Compound; Symmetry; Case; Functional; Remark; Result
short-circuited Pt(111)/Hf0.5Zr0.5O2(111)/Pt(111) capacitor with the film in the ferroelectric Pca2_1 phase; -; 6 cation planes thick, ordered alloy, fcc Pt strained to fit the film, abrupt single-domain model, polarization counted from cubic fluorite, with W in place of all the outermost cations and 1 O added for each outermost cation at its top interface, polarized away from the top interface; TASK on r2SCAN+rVV10 geometries; "the same calculation in HSE06 missed its lab check; an electrode reconstructed; sensitive to spin; the film became distorted at an interface"; "EC − EF at the interface that the polarisation points away from 2.65 eV; electron SBH at the interface on the head side of the polarization vector 2.80 eV; hole Schottky barrier height with polarization pointing away from the interface 2.66 eV; hole Schottky barrier height with polarization pointing toward the interface 2.50 eV"
clean Y2O3(111) slab with the bixbyite structure; -; ligand transfer O* + SO2Cl2 → O-SO2Cl* + Cl*, which hands Cl to a top Y atom (originally bonded to 5 O), periodic surface cell, 1.94 nm² in area; HSE06-D3(BJ)//r2SCAN+rVV10; "not checked against measurements; a barrierless path may exist; a higher saddle may lie on the way; the saddle covers only a later part of the step; the saddle covers only part of the step"; reverse activation energy 1.70 eV
4H-silicon carbide; P6_3mc, no. 186; H_i-Al_Si associate, at a cubic (k) Si lattice site, total spin moment 1 μB in the -1 charge state and 0 μB in the -2 charge state; r2SCAN + one-dimensional multiphonon theory with HSE06 coupling; "one charge is never the lowest (negative U); the pair isn't bound at some charges; such values missed their lab check badly, and real capture can be far faster"; direct multiphonon electron capture cross-section at 300 K, charge state -1 6.6e-18 cm²
amorphous InGaZnO_x (In/Ga/Zn molar ratio 2/1/3); -; "O atom (bonded to 3 In and 1 Zn; 2.96 Å from the defect) at an O vacancy (charge 0; the missing O was bonded to 1 Ga and 2 Zn; nearest metals Ga at 1.4 Å, Zn at 1.5 Å, Zn at 2.1 Å, Zn at 3.1 Å and In at 3.5 Å)"; HSE06 on r2SCAN geometries; "such values missed their lab check; a learned potential made the glass; the sign means little, as η is near 1"; ¹⁷O quadrupole coupling C_Q (eQV_zz/h) 3.37 MHz
α-Al2O3(0001) (initially bare) modified by replacing O with 2 Cl, 2.9 nm⁻²; -; recoil ejection of AlCl from the surface, kick along the outward normal to the group fragment of 1 Al and 1 Cl as a whole with ligands that it shared with its neighbours, which has 3 Al-O and 1 Cl-Al bonds to the surface and whose Al lies 2.31 Å below the highest atom, 1.37 nm² cell at 0 K; DFT-r2SCAN; not checked against measurements; frozen-atom removal energy (to take neutral fragment of 1 Al and 1 Cl far away with every atom frozen) 11.98 eV
single copper adatom at the B-type step edge, with its triangular microfacet, on nickel (111); -; -; RPBE; -; energy at the lower step edge relative to the terrace -0.517 eV
low-density a-InGaZnO4 model with ρ = 4.75 g·cm⁻³; -; "In atom (with a share of the trapped electrons; neighbours O at 2.07, 2.30 and 2.31 Å; nearest metal In at 2.80 Å; 1.41 Å from the defect) at an O vacancy with one H 3.0 Å away (charge -1; as H on metal; the missing O was bonded to 2 In and 1 Zn; the metals nearest to the vacant site are In at 1.4 Å, In at 2.4 Å, Zn at 2.6 Å, Ga at 3.1 Å and In at 3.7 Å)"; DFT-r2SCAN; "a learned potential made the glass; metals trap two of the electrons, and in HSE06 such forms are almost never as stable as charge +1"; number of s electrons gained within the atom's sphere on introducing the defect 0.20
the gas-phase protolysis AlH(CH3)I + HI → AlHI2 + CH4; -; -; ωB97M-V//ωB97X-D3(BJ); this method missed its lab check on activation energies; singlet TS enthalpy relative to isolated reactants (T = 298 K) 20.3 kJ mol⁻¹
splitting of surface-bound Ru(CH3C(CH2)CH3)Cl3 into RuCl3 and CH3C(CH2)CH3 adsorbates on the aluminum/ruthenium-terminated (110) face of RuAl; -; -; rev-vdW-DF2; "this method missed its lab check; the barrier may be far too high, as the path may not begin at the reactant's lowest pose"; Ea from the adsorbed reactant 0.44 eV
amorphous Ga-Zn-O with Ga:Zn = 1:2; -; "Zn atom (neighbours O at 1.93, 1.95, 1.97 and 2.06 Å; nearest metal Zn at 2.98 Å; 2.24 Å from the defect) at an O vacancy (charge +2; the missing O was bonded to 1 Ga and 3 Zn; nearest metals Ga at 1.8 Å, Zn at 2.2 Å, Zn at 2.3 Å, Zn at 2.3 Å and Zn at 3.1 Å)"; HSE06 ΔSCF on r2SCAN geometries; "not checked against measurements; a learned potential made the glass; without the cell's charged background, about 0.2 eV higher per unit of positive charge"; XPS chemical shift ΔEb of the Zn 2p level relative to its mean in the defect-free film 0.55 eV
substitutional N at the O site in a-InGaZnO with In:Ga:Zn = 4:1:1; -; O site, originally CN = 4 with r(O–In) = 2.05, 2.18, 2.26, 2.46 Å; HISS; "a learned potential made the glass; not checked against measurements, and a related check on crystals missed; one site in one model"; O vacancy filling energy relative to ½N2 (q = +2 empty, q = -1 filled, EF at the CBM, negative if exothermic) 1.22 eV
ferroelectric Pca2_1 Hf0.5Zr0.5O2(001) film sandwiched between O-terminated IrO2(100) electrodes under short-circuit conditions; -; 8 cation planes thick, ordered alloy, rutile IrO2 strained to fit the film, abrupt single-domain model, polarization counted from cubic fluorite, with 1/2 N added for each outermost cation at its top interface, polarized away from the top interface; PBEsol on r2SCAN+rVV10 geometries; "not checked against measurements; an electrode reconstructed"; out-of-plane internal field E_int in the film (positive if parallel to the polarization) -7.2 MV/cm
Ga vacancy near the pseudomorphic Al0.5Ga0.5N/GaN(0001) interface; -; d = 6.2 Å from interface 1 into GaN, (0001) Ga-face of GaN abutting Al0.5Ga0.5N, NN: 4 N; DFT-HSE06; "one site in one model; the defect moves or rebonds away from this site; this method missed its lab check"; isotropic hyperfine coupling constant A_iso of the 14N nucleus with the most spin density, charge state +2 67.0 MHz
amorphous InGaZnO_x (In/Ga/Zn molar ratio 1/1/4); -; "H atom (neighbours Zn at 1.65 Å (which has 3 O), Zn at 1.89 Å (4 O); nearest O at 2.49 and 2.59 Å) at an O vacancy with one H 2.1 Å away (charge -1; as H on metal; the missing O was bonded to 1 Ga and 2 Zn; the metals nearest to the vacant site are Ga at 1.5 Å, Zn at 1.6 Å, Zn at 1.9 Å, Ga at 3.3 Å and Zn at 3.4 Å)"; HSE06 on r2SCAN geometries; "such values missed their lab check, which had only other elements; a learned potential made the glass; it may ionize in a larger cell; metals trap two of the electrons, and in HSE06 such forms are almost never as stable as charge +1"; "NQCC C_Q for ²H 0.043 MHz; asymmetry parameter of the nuclear quadrupole interaction 0.60"
reaction Rh(acac)3* → Rh(acac)2* + acac* on Rh(211) predosed with 0.6 CH3 per nm²; -; 1.78 nm² cell, acac: acetylacetonate; rev-vdW-DF2; "this method missed its lab check on clean surfaces' barriers; any barrier to entering the layer is left out; DFT didn't follow the whole path"; energy of the activated complex relative to the reactant in the gas phase -1.90 eV
gaseous NbF3(OtBu); -; name: (tert-butoxo)trifluoroniobium; ωB97M-V//ωB97X-D3(BJ); not checked against measurements; electron affinity E(optimized neutral) − E(optimized anion) 1.25 eV
amorphous In-Ga-O with In:Ga = 1:5; -; "In atom (bonded to 6 O; 3.73 Å from the defect) at an O vacancy (charge 0; the missing O was bonded to 3 Ga; nearest metals Ga at 1.4 Å, Ga at 1.7 Å, Ga at 2.8 Å, Ga at 3.1 Å and Ga at 3.3 Å)"; LAK on r2SCAN geometries; "such values missed their lab check, which had only other elements; a learned potential made the glass; includes a lasting rearrangement of the glass"; ¹¹⁵In quadrupolar coupling constant C_Q 198 MHz
intergranular diffusion of Cl along the Σ13 (431)[-111] symmetric tilt grain boundary of bcc Mo; -; -; RPBE; the same calculation in r2SCAN missed its lab check; segregation energy referenced to the solute's lowest-energy site in bulk Mo (negative values favor segregation) -1.40 eV
OH-terminated α-cristobalite SiO2(101) with 4.9 single Si-OH groups per nm²; -; band of the antisymmetric O-C stretch of CH bonded to two O (one mode per cell) at the reacting site after the step O-HfCl3* + HCOOH → O-HfCl2(O2CH)* + HCl (earlier: HfCl4 binds at O-H and loses Cl as HCl), computational cell 1.6 nm² in area; DFT-PBEsol; "another conformer than in r2SCAN+rVV10; the product may have lower forms"; ⟨d⟩ of the stretching bonds 1.260 Å
bare Al(111) surface; -; ordered monolayer of the thiol C18H38S (R-SH → RS* + ½ H2, R = octadecyl); BEEF-vdW on rev-vdW-DF2 geometries; this kind of calculation missed its lab check; SAM packing density with the lowest energy per adsorbate (3.63 vs 4.15 vs 4.84) 3.63 molecules/nm²
GaAl3P4; P-43m; Zr on Ga's site, an ordered alloy, with the pure elements as reservoirs; r2SCAN with HSE06 band edges; not checked against measurements; "defect formation energy E^f for a mid-gap Fermi level 0.21 eV; energetically most favorable charge state, Fermi level halfway between VBM and CBM 1 e"
the reaction AlH3* → AlH2* + H* on Al/Cu-terminated θ-CuAl2(101); -; -; rev-vdW-DF2; this method missed its lab check; "Ea from the adsorbed reactant 0.20 eV; energy of the activated complex relative to the reactant in the gas phase -1.39 eV"
reaction Ir(MeCp)(cod)* → Ir(cyclo[CCH2CH2CHCHCH2CH2CH])(MeCp)* + H* on Ir(211) precovered with 7.7 NH per nm²; -; 1.82 nm² cell, cod: 1,5-cyclooctadiene; harmonic transition-state theory on rev-vdW-DF2; "this method missed its lab check on clean surfaces' barriers; DFT didn't follow the whole path; may be too fast, as any rise to the separated fragments isn't counted"; "decadic logarithm of the forward rate coefficient in s⁻¹ at 200 °C 1.4; decadic logarithm of the forward rate coefficient in s⁻¹ at 300 °C 2.7; decadic logarithm of the forward rate coefficient in s⁻¹ at 400 °C 3.6"
the reaction AlH3(N(CH3)3)* → AlH2(N(CH3)3)* + H* on Al/Sc-terminated Al3Sc(111) precovered with 3.4 N(CH3)2 per nm²; -; 1.16 nm² cell; rev-vdW-DF2; the layer rearranges into a higher form than its reference, and a lower one may exist; "TS Al···H distance (bond cleavage) 2.22 Å; imaginary frequency of the transition state (magnitude, rigid slab) 449 cm⁻¹; q_Bader(ads) at the TS -0.72 e; ΔE_ZPE‡ for the forward reaction -0.05 eV"